First-principles data

When trigonal CoPtNi in P3m1 is calculated with r2SCAN+rVV10, the density of states within about 0.2 eV of the Fermi level is 0.977 states/eV per atom, the mean Fermi velocity is 3.794 10⁵ m/s, the spin polarisation near the Fermi level is -69.20 % and the largest spin moment on one atom is 2.013 μB.

When trigonal AsGa₃N₄ in P3m1 is calculated with GFN1-xTB (tight binding) (remark: without LO-TO splitting), the highest zone-center phonon frequency is 544 cm⁻¹.